Calculated properties

formula & space group & system & theory & remark & result \\
\hline
NaAlS$_{2}$ & R$\bar{3}$m, #166 & - & DFT (PBEsol) & doubtful: the cell is unstable against strain in DFT & second-order elastic constant C$_{11}$ 100.6 GPa; second-order elastic constant C$_{12}$ 28.84 GPa; second-order elastic constant C$_{13}$ 16.13 GPa; second-order elastic constant C$_{33}$ 176.6 GPa; second-order elastic constant C$_{44}$ -24.00 GPa \\
GeBiSbTe4 & - & sheet & DFT-LDA & doubtful: it includes the strain energy of another functional's geometry & formation energy -0.1 eV atom⁻¹ \\